Computed values

[HISS] an O vacancy with added 2 H near the interface of amorphous HfO2 on amorphous SiO2, 2.7 Å into the amorphous HfO2 from interface 1 (remark: one site in one model; a metastable level in HSE06; the passivant doesn't stay bonded at the defect; the same calculation in HSE06 missed its lab check): Et − Ev (+4/+3), a-HfO2 = 4.52 eV, Et − Ev (+3/+2), a-HfO2 = 1.80 eV